First-principles data

When the reaction Mo(C6H6)2(g) + 6 NH3(g) → Mo(s) + C6H6(g) + 6 HCN(g) + 9 H2(g) is calculated with r²SCAN+rVV10//rev-vdW-DF2 (remark: this method missed its lab check, putting depositions too far uphill), the electronic energy change of the reaction, ΔE is 12.79 eV, the reaction free energy at 200 °C with each gas at 1 bar is 4.74 eV, the reaction free energy at 300 °C with each gas at 1 bar is 3.49 eV and the reaction free energy at 400 °C with each gas at 1 bar is 2.23 eV.